Calculated properties

Within ωB97M-V/C-PCM//B3LYP-D4, aqueous Si-Ge scission with HF as the etching species (SiH(GeH3)(OH)-GeH3 cluster for SiGe) (3 further explicit waters, etchant at 1 mol/L, an alternative to the lowest path found, associative path) (remark: this method missed its lab check; a structure keeps a stray imaginary mode; ωB97M-V's barriers for Ge and SiGe are far above those from measured etch rates) is found to have a ΔG‡ at 25 °C (maximum rise in G from the reactants or any prior minimum) of 84.6 kJ/mol.

An O atom (bonded to 1 In, 2 Ga and 1 Zn; 2.51 Å from the defect) at an O vacancy holding two H (charge 0; as two H on metals; the missing O was bonded to 2 In and 2 Ga; nearest metals Ga at 1.7 Å, Ga at 2.2 Å, In at 2.4 Å, In at 2.4 Å and Zn at 3.6 Å) in amorphous InGaZnO_x (In/Ga/Zn molar ratio 4/2/3) was studied in HSE06 on r2SCAN geometries (remark: such values missed their lab check; a learned potential made the glass; the sign means little, as η is near 1), where its ¹⁷O quadrupole coupling constant (C_Q) equals 2.75 MHz.